DFT-HSE06 predicts that a substitutional molybdenum impurity in diamond (C) (charge 0, spin 1, about Td symmetry, nucleus: C with 4 C at 1.52 to 1.54 Å, 5.07 Å from the atom with the most spin, mean of 12 alike) has a principal ¹³C hyperfine value (smallest in size) of 0.62 MHz, a principal ¹³C hyperfine value (middle in size) of 0.72 MHz, a principal ¹³C hyperfine value (largest in size) of 1.08 MHz and a core-polarization part of the isotropic ¹³C hyperfine coupling of 0.00 MHz.
DFT-HSE06 gives iron replacing silicon in 3C-SiC (F4̄3m, #216) (3C polytype, charge +2, spin 1, about Td symmetry, nucleus: C with 1 Fe at 1.91 Å and 3 Si at 1.92 Å, 1.91 Å from the atom with the most spin, mean of 4 alike) (remark: may be spin-contaminated) a principal ¹³C hyperfine value (smallest in size) of -6.20 MHz, a principal ¹³C hyperfine value (middle in size) of -6.20 MHz, a principal ¹³C hyperfine value (largest in size) of -25.1 MHz and a core-polarization part of the isotropic ¹³C hyperfine coupling of 9.86 MHz.